Cs3I2LiSe2Zn (I-4m2, #119), (112) surface; r²SCAN; specific surface energy 0.21 J m-2